compound, space group, system, method, result, measured
Cl6 Ge1 Tl2, Fm3̄m, -, r2SCAN+rVV10, D_calc 5.10 g/cm³; E_hull (compound itself excluded from the hull) -8 meV per atom; E_coh 3.04 eV/atom, -
Ni1 Re3, P6₃/mmc, -, r2SCAN, magnetic moment per atom 0.00 μ_B/atom, -
O2 Rb1 Sc1, P6₃/mmc, -, HSE06, computed VBM–CBM gap 5.09 eV, -
Ta13Nb2, P42/mnm, -, PBEsol, bulk modulus K 203 GPa, -
MgSnAs2, P-4m2, -, HSE06, computed VBM–CBM gap 0.69 eV, -
Al3 Mg1 P5 Si1, P1, -, r2SCAN, D_calc 2.31 g/cm³; E_coh 4.05 eV/atom, -
Li1 Mg1 N4 Sc1 W1, Pc, -, r2SCAN, "largest squared coupling factor of the longitudinal thickness mode 31.0 %; maximum longitudinal piezoelectric coefficient d_33 36.2 pC/N; e_33,max 2.85 C m⁻²; maximum effective transverse piezoelectric coefficient e31,f 2.20 C m⁻²; highest longitudinal piezoelectric g constant 142.1 mV m/N; largest ratio of the squared effective piezoelectric coefficient e31,f to the absolute permittivity 26.5 GPa", -
As4 B2 Cs1, I222, -, HSE06, magnetic moment per atom 0.00 μ_B/atom, -
Be3TeS2, Cmc21, temperature: 300, r2SCAN+rVV10, "maximum directional lattice thermal conductivity at 300 K from the Boltzmann transport equation with r2SCAN 35.72 W/(m K); average LTC at 300 K excluding isotope scattering, from r2SCAN Boltzmann transport calculations 34.61 W/(m K); fractional four-phonon contribution to the inverse lifetime of heat-carrying phonons at 300 K from Boltzmann transport theory at the r2SCAN level 2.9 %; phonon mean free path at 50% cumulative lattice thermal conductivity at 300 K (BTE, r2SCAN) 335.2 nm; a-axis lattice thermal conductivity at 300 K (r2SCAN, phonon BTE) 28.22 W/(m K); phonon thermal conductivity along b at 300 K from r²SCAN Boltzmann transport calculations 30.57 W/(m K)", -
Ca2 N6 Sn3 Sr1, P3̄m1, -, r2SCAN+rVV10, shear modulus G 98 GPa; tensile modulus 243 GPa, -
Ba4Zr3TiO12, I4mm, -, HSE06, volume 14.2 Å^3/atom, -
PbZrO3, Pbam, -, r2SCAN, D_calc 8.00 g/cm³; E_hull (compound itself excluded from the hull) 34 meV per atom; E_coh 6.12 eV/atom, density 8.3 g/cm³